First-principles data

[r2SCAN+U] LaMnO3 [Pnma]: PDOS(E_F) of lanthanum 5d orbitals per eV per atom of La = 0.007, PDOS(E_F) of lanthanum 4f orbitals per eV per atom of La = 0.005, PDOS(E_F) of manganese 3d orbitals per eV per atom of Mn = 0.23, PDOS(E_F) of oxygen 2p orbitals per eV per atom of O = 0.065
[r2SCAN+rVV10] MnThBr [P3̄m1]: magnitude of the spin contribution to the manganese magnetic moment in the presence of SOC = 3.04 μ_B